Simulation summary

TiCoAl (Cmcm), (001) surface plane, 8.0 Å film
functional: DFT-PBEsol
E_surf: 2.2 J/m^2

BaGa3 (P63/mmc), (10-11) surface plane, 7.3 Å film
functional: PET-OMat-S (machine-learned potential)
E_surf: 0.5 J/m^2

Ca2ZnGa6 (C2/m), (110) surface plane, 15.1 Å film
functional: HISS
remark: doubtful: it includes the strain energy of another functional's geometry
E_surf: 0.8 J/m^2

Zr2CoSi2 (C2/m), (001) surface, 8.2 Å film
functional: DFT-PBEsol
E_surf: 2.2 J/m^2

Nb5C2 (C2/c), (110) surface plane, 10.0 Å film
functional: r2SCAN+SOC
remark: doubtful: it includes the strain energy of another functional's geometry
E_surf: 2.8 J/m^2

ZrNiSi (I4/mmm), (001) surface, 12.9 Å film
functional: vdW-DF-C09
remark: doubtful: it includes the strain energy of another functional's geometry
E_surf: 2.3 J/m^2

ordered Ba0.5Sr0.5F (R-3m), (11-20) surface plane, 11.0 Å film
functional: r2SCAN+SOC
E_surf: 0.4 J/m^2

ZrTaC2 (P4/nmm), (100) surface plane, 8.0 Å film
functional: MS1
remark: doubtful: it includes the strain energy of another functional's geometry
E_surf: 3.1 J/m^2

Cd3Zn2S3Te2 (I-4m2), (100) surface plane, 4.2 Å film
functional: DFT (LDA)
remark: doubtful: it includes the strain energy of another functional's geometry
E_surf: 0.4 J/m^2

Sc2IrAg (Fm-3m), (110) surface, 4.6 Å film
functional: PET-OMat-S (machine-learned potential)
E_surf: 1.1 J/m^2

RuSeTe (P21/c), (100) surface, 12.3 Å film
functional: optB86b-vdW
remark: doubtful: it includes the strain energy of another functional's geometry
E_surf: 1.0 J/m^2

PtTe (P42/mmc), (101) surface plane, 10.2 Å film
functional: HISS+SOC
remark: doubtful: it includes the strain energy of another functional's geometry
E_surf: 0.7 J/m^2

zircon-type ytterbium vanadate, (100) surface plane, 3.5 Å film
functional: DFT-PBEsol
E_surf: 0.7 J/m^2

CdHg2ZnS4 (I-42m), (100) surface plane, 5.7 Å film
functional: DFT (LDA)
remark: doubtful: it includes the strain energy of another functional's geometry
E_surf: 0.9 J/m^2

TaMo3 (Fm-3m), (110) surface plane, 13.4 Å film
functional: PET-OMAD-S (machine-learned potential)
E_surf: 3.0 J/m^2

Ga3AlN2As2 (Cm), (010) surface, 5.3 Å film
functional: r2SCAN+SOC
remark: doubtful: it includes the strain energy of another functional's geometry
E_surf: 0.4 J/m^2

LaPTe (Pnma), (010) surface, 4.0 Å film
functional: DFT-PBEsol
E_surf: 0.7 J/m^2

cubic potassium hexabromoiridate, (111) surface plane, 17.6 Å film
functional: BEEF-vdW
remark: doubtful: it includes the strain energy of another functional's geometry
E_surf: 0.1 J/m^2

BaAuAgGe2 (I-4m2), (100) surface, 6.9 Å film
functional: hybrid DFT (HSE06)
remark: doubtful: it includes the strain energy of another functional's geometry
E_surf: 0.8 J/m^2

CdHg2STe2 (Imm2), (100) surface, 6.7 Å film
functional: rev-vdW-DF2
remark: doubtful: it includes the strain energy of another functional's geometry
E_surf: 0.3 J/m^2

BaSr4Ca8 (C2/m), (110) surface, 15.5 Å film
functional: hybrid DFT (HSE06)
remark: doubtful: it includes the strain energy of another functional's geometry
E_surf: 0.5 J/m^2

SrNiF4 (Cmc21), (010) surface plane, 7.2 Å film
functional: DFT-PBEsol
remark: not the ground state
E_surf: 0.4 J/m^2

Hf6Al2N (Fm-3m), (111) surface plane, 5.0 Å film
functional: PET-OMat-S (machine-learned potential)
E_surf: 1.6 J/m^2

Y2GaTe (Cmcm), (001) surface plane, 6.2 Å film
functional: r2SCAN+SOC
remark: doubtful: it includes the strain energy of another functional's geometry
E_surf: 1.1 J/m^2